{"formula": "orthorhombic InTaSe₃", "sg": "#62", "case": "elements: metals", "xc": "DFT (r2SCAN)", "formation energy of the most stable exchange antisite pair [eV]": 1.46}